* CHCHC(CCH)CHC adsorbed on Ru(10-15): rev-vdW-DF2 (remark: this method missed its lab check) formation energy (against CH4(g) and H2(g)) 6.21 eV